Sr4LaTi5O15 (strontium lanthanum titanium oxide) (space group C2/m), (100) slab
functional: r²SCAN+rVV10
electron work function: 3.61 eV

SrMgSn (space group Pnma), (101) surface
functional: r²SCAN
electron work function: 2.62 eV

Sr-Pt-Zn compound Sr3PtZn3 (space group C2/m), (20-1) slab
functional: r²SCAN
electron work function: 2.34 eV

Ca-Pt-In compound CaPtIn2 (space group Cmcm), (170) slab
functional: r²SCAN+rVV10
electron work function: 3.47 eV

Ta4GaSi (space group I422), (332) surface
functional: r²SCAN
electron work function: 4.36 eV

Sc4TeS2 (space group R-3m), (01-18) surface
functional: r²SCAN+rVV10
electron work function: 3.06 eV

Sr3MgSi8 (space group R32), (10-14) surface
functional: r²SCAN
electron work function: 3.70 eV

CaCu5-type Cu5Sr(21-30) (space group P6/mmm)
functional: r²SCAN+rVV10
electron work function: 3.29 eV

simple cubic BiBaO3(100)
functional: GGA-PBEsol
electron work function: 4.67 eV

Y4ThN5 (space group I4/mmm), (112) surface
functional: r²SCAN
electron work function: 1.84 eV

Sc2MgGe2 (scandium magnesium germanide) (space group P4/mbm), (310) slab
functional: r²SCAN
electron work function: 3.84 eV

GeTe (space group Cmcm), (010) surface
functional: r²SCAN+D4
electron work function: 4.52 eV
experiment: GeTe (R3m): work function 4.8 eV (2e+20 carriers per cm³, p-type, from Al-Al2O3-GeTe junction, tunnelling)

Tb-Tl compound Tb5Tl3 (space group I4/mcm), (112) slab
functional: r²SCAN
electron work function: 3.25 eV

Y-In-Bi compound Y10In3Bi3 (space group P-62m), (10-12) slab
functional: r²SCAN+rVV10
electron work function: 3.61 eV

Y6BeSe5 (yttrium beryllium selenide) (space group C2/m), (10-1) slab
functional: r²SCAN
electron work function: 2.91 eV

Fe5GeB2 (space group I4/mcm), (001) surface
functional: r²SCAN
electron work function: 4.82 eV